Simulation summary

- diffusion of the pair of substitutional Ta and a vacancy on Ni sites along the Σ5 (310)[001] symmetric tilt grain boundary in CsCl-type NiAl: RPBE (remark: not checked against measurements) ΔE_seg (reference: same defect in bulk NiAl, negative = segregation favored) -1.85 eV
- amorphous In-Ga-Zn-O (In:Ga:Zn = 2:3:1), O atom (bonded to 4 In; to 3 In without the defect; 3.58 Å from the defect) at interstitial H (charge +1; as a hydroxyl; nearest metals Zn at 2.5 Å, In at 2.7 Å, Zn at 2.7 Å, In at 2.8 Å and Ga at 3.1 Å): LAK on r2SCAN geometries (remark: such values missed their lab check; a learned potential made the glass; includes a lasting rearrangement of the glass) ¹⁷O quadrupole coupling constant (C_Q) 3.20 MHz
- entrance-channel complex of the gas-phase Ta(NH2)3Br2 + NH3 → Ta(NH2)4Br + HBr protolysis, spin multiplicity 1: r2SCAN-D4//ωB97X-D3(BJ) (remark: not checked against measurements) H − H(separated reactants) at 298 K -83.3 kJ mol⁻¹
- corundum (Al2O3), C–La complex (C_Al–La_Al), defect charge of +1: r2SCAN Bader charge on a single O atom at 1.2 Å from the defect centre -1.36 e, Bader charge on a single O atom at 1.8 Å from the defect centre -1.50 e, Bader charge on a single O atom at 2.1 Å from the defect centre -1.38 e, O Bader charge (mean of 2 atoms, 2.4 Å from defect centre) -1.63 e, Bader charge on a single O atom at 2.7 Å from the defect centre -1.39 e, Bader charge on a single O atom at 2.9 Å from the defect centre -1.59 e
- Al substitutionals on Si sites at the (101) TB in C54 TiSi2, solute loading 1.24 atoms nm⁻², a the shortest axis, c the longest: RPBE (remark: not checked against measurements) most-stable-site segregation energy, bulk TiSi2 same-site reference, negative when bound -0.24 eV
- near-interface fluorine interstitial in SiO2/Si(001) model 2, 1.3 Å into the Si from interface 1, bonded to 2 Si at charge +1 and to 1 Si at charge -1, EF at the Si VBM, vs. F2 molecules: r2SCAN (remark: one site in one model; includes a wider rearrangement of the stack; the defect moves or rebonds away from this site; not checked against measurements) formation energy, charge state 0 -3.41 eV
- clean β-Ga2O3(010) slab, ordered monolayer of the thiol C12H26S (R-SH → RS* + H*, R = dodecyl, H* on a surface anion): BEEF-vdW on rev-vdW-DF2 geometries (remark: not checked against measurements; the uncoated surface has a lower, rebuilt form; a small difference, which magnifies errors; at one density or more, includes a rearrangement of the surface) incremental reaction energy per added molecule (2.91 → 4.37 nm⁻², negative if exothermic) -1.7 eV
- the reactant complex of the gas-phase ligand exchange WO(CH3)Cl3 + Al(CH3)3 → WO(CH3)2Cl2 + Al(CH3)2Cl, singlet: PW6B95-D3(BJ)//ωB97X-D3(BJ) (ωB97X-V for some structures) (remark: not checked against measurements) H − H(separated reactants) at 298 K -44.7 kJ mol⁻¹
- zinc-blende ZnS (space group F-43m), S on Zn's site, net spin 1 μB at charge +1 and 0 μB at charge 0: HSE06 (remark: such values missed their lab check) luminescence band width at 0 K for capture of an electron by the defect with charge +1 0.18 eV
- bare (100)-oriented germanium surface with asymmetric dimers in a primitive (2×2) pattern, surface Ge atom (bonded to 3 Ge, and to Al of the adsorbate; 0.2 Å below the adsorbate-free surface's top heavy atom; one of 2 alike) beside the adsorbed product of the step AlMe3 → AlMe2* + Me*, adsorbate coverage of 0.78 per nm²: HSE06 ΔSCF on r2SCAN+rVV10 geometries (remark: its lab check passed, but had no case like this; a 3p hole stands in for the 3d one; the product may have lower forms) Ge 3d5/2 BE (vs. E_vac of the adsorbate-free surface, one-point calibration to experiment) 33.26 eV, Ge 3d5/2 core-level shift with respect to the substrate line -0.57 eV
- amorphous In-Ga-Zn oxide (In:Ga:Zn = 2:1:2), In atom (bonded to 5 O; 3.88 Å from the defect) at interstitial H (charge -1; as a hydroxyl; nearest metals Zn at 2.4 Å, In at 2.5 Å, Zn at 2.7 Å, In at 2.9 Å and In at 3.0 Å): r2SCAN (remark: such values missed their lab check, which had only other elements; a learned potential made the glass; it may ionize in a larger cell; metals trap two of the electrons, and in HSE06 such forms are almost never as stable as charge +1) nuclear quadrupole interaction constant C_Q(¹¹⁵In) 282 MHz, asymmetry parameter η of the electric field gradient tensor 0.11
- 4H-SiC, Cd incorporated on the Si sublattice (Cd_Si), polytype 4H, Si h-site, defect charge +1, spin 2S = 3, no carrier-phonon scattering, N_def = 1×10²⁰ cm⁻³: PBEsol (partly with r2SCAN force constants) + T-matrix and Boltzmann transport (remark: the same calculation in r2SCAN missed its lab check on dopants that give free carriers; the defect's scattering is probably a little low; leaves out scattering by the defect's spin or reorientation; from a small supercell, whose images affect the defect strongly; sensitive to a small gap between the defect's levels) mean defect scattering rate of 2 THz phonons 2.2 ns⁻¹, mean defect scattering rate of 3 THz phonons 54 ns⁻¹, mean defect scattering rate of 4 THz phonons 490 ns⁻¹, mean defect scattering rate of 6 THz phonons 56 ns⁻¹, mean defect scattering rate of 8 THz phonons 87 ns⁻¹, mean defect scattering rate of 12 THz phonons 110 ns⁻¹